Computed values

When a substitutional Li impurity (14-fold site) in A15 Cr (1 in 32) is calculated with r2SCAN-L (remark: doubtful: it includes the strain energy of another functional's geometry), the energy of substitution is 2.08 eV. When an AuSn₄(110) slab (I4₁/a, #88) (6.6 Å film) is calculated with BEEF-vdW (remark: doubtful: it includes the strain energy of another functional's geometry), the γ_surf is 0.36 J/m².